Calculated properties

1. GeSi2N4 (space group R3m), C_N (site 4 of 4), site fraction 1/16: DFT-PBEsol (remark: doubtful: two programs disagree under PBEsol) total spin moment m_s of the cell 0.375 Bohr magnetons
2. Ge5Si7 (space group P3m1), Va_Ge^{0} (site 1 of 5), 36-site supercell: DFT-PBE (remark: doubtful: the moment doesn't fit the electron count, so bands are partly filled on this k-mesh) total spin moment m_s of the cell 0.737 Bohr magnetons, highest spin magnetic moment among all atomic sites 0.300 Bohr magnetons
3. Mg3ZnO4 (space group R-3m), neutral Zn vacancy, 32-atom cell: DFT (LDA) total spin moment m_s of the cell 1.942 Bohr magnetons, highest spin magnetic moment among all atomic sites 0.190 Bohr magnetons
4. coesite (SiO2), Ag_Si (site 1 of 2), site fraction 1/8: DFT-r2SCAN total spin moment m_s of the cell 1 Bohr magnetons, highest spin magnetic moment among all atomic sites 0.402 Bohr magnetons